First-principles data

Crystal & Space group & Case & Functional & Result & lab value \\
\hline
CoHfP(013) surface & Pnma, orthorhombic & no spin & r2SCAN+rVV10 & surface energy per unit area 2.54 J/m² & - \\
ZnInGaO4 & R3m & - & DFT-r2SCAN & ΔEf -1.88 eV/atom & - \\
NiTaGe(210) surface & Pnma, orthorhombic & slab: large & the study of adsorption in BEEF-vdW (on RPBE's structures) & standard deviation of the hydrogen adsorption energy over the BEEF-vdW ensemble 0.06 eV; standard deviation of the nitrogen adsorption energy over the BEEF-vdW ensemble 0.24 eV; spread of the difference between the H* and N* binding energies across the BEEF-vdW ensemble 0.22 eV & - \\
Cu7HgTeI7 & R3m & interstitial H & the study of a defect (r2SCAN, against HSE06's band edges) & E_f(defect) at EF = (EV + EC)/2 for the most favorable chemical potentials 1.51 eV & - \\
W16Nb4Ta14CsS4 & P4/mmm, tetragonal & - & DFT-r2SCAN & ΔEf -0.33 eV/atom & - \\
WAs2O7 & P21/c, monoclinic & - & DFT-r2SCAN & shear modulus of elasticity 54 GPa; Young's modulus 137 GPa & - \\
Nb3Ru7O20 & Cmmm, orthorhombic & - & DFT-r2SCAN & volume 10.9 Å3/atom & - \\
Th3La2O & C2/m, monoclinic & - & DFT-r2SCAN & volume 28.8 Å3/atom & - \\
half-Heusler SnNiZr & F-43m, cubic & - & the study of doping limits (r2SCAN, against HSE06's band edges) & EF − EV at the p-type doping limit -0.47 eV; E_CBM − E_pin for n-type doping -1.02 eV & - \\
PtTi15O32 & P-4m2 & - & DFT-r2SCAN & total magnetic moment per atom 0.00 μB/atom & - \\
Sc3Si2 & P4/mbm, tetragonal & - & DFT-r2SCAN & K0 95 GPa & - \\
CrIn28Mg3N32 & P3m1, trigonal & - & DFT-r2SCAN & clamped-ion dielectric permittivity ε(∞) 8.41; frequency of the lowest-lying optic mode at the zone centre 56 1/cm; wavenumber of the highest vibrational mode at the Brillouin zone center with TO–LO splitting 811 1/cm & - \\
W6LaN9 & P-62m, hexagonal & - & DFT-r2SCAN & total magnetic moment per atom 0.00 μB/atom & - \\
AlGaZnLi2S5 & C2, monoclinic & - & r2SCAN+rVV10 & energy above the lowest-energy combination of other phases 18 meV atom⁻¹ & - \\
Co7Al3 & C2/m & - & DFT-r2SCAN & K0 178 GPa & - \\
calcium ferrite-type Al2CaO4 & Pnma, orthorhombic & - & r2SCAN+rVV10 & mass density 4.02 g/cm³; energy above the lowest-energy combination of other phases 21 meV atom⁻¹; crystal binding energy relative to isolated atoms 6.38 eV/atom & Al2CaO4 (orthorhombic): density 2.98 g/cm³ (single crystal) \\